DFT (PBE) gives orthorhombic IrNbPtTa$_{5}$ (Pmm2, orthorhombic) (cell parameters taken from NbMo$_{5}$IrPt) an electronic DOS in a window of about ±0.2 eV centered on the Fermi energy of 0.668 states/eV per atom.
DFT (PBEsol) gives HfNbO4 (P21212) a ΔE$_{f}$ of -3.1 eV/atom.
DFT (PBE) gives a two-dimensional (2D) nanosheet of Sc$_{2}$SeTe$_{2}$ (uniaxial strain of +3% in the sheet plane, transverse to the shortest primitive vector) a conduction band minimum below the vacuum level of 4.6 eV.
DFT (PBEsol) predicts that InGaAs2 (Aem2) has an average volume per atom of 25 Å3/atom.